Ru7Al (I4/mmm); PBEsol; density of states within about 0.2 eV of the Fermi level 1.118 states/eV per atom
Ag3Hg (Pm-3m); WC; density of states within about 0.2 eV of the Fermi level 0.265 states/eV per atom; mean Fermi velocity 12.28 10⁵ m/s